DFT results

## GaP (Fm-3m), constrained to the InP lattice
SevenNet-l3i5 (machine-learned potential) results
single-crystal elastic constant C11: 6.17 GPa
single-crystal elastic constant C12: 16.86 GPa
single-crystal elastic constant C44: 24.84 GPa